DFT results

At the RPBE level, SiC [F-43m] (in biaxial tension in (111), equal strains in the plane, free along its normal) (remark: not checked against measurements) shows an ideal biaxial strength (first maximum of the true stress) of 42.3 GPa and a biaxial engineering strain at peak stress of 20 %.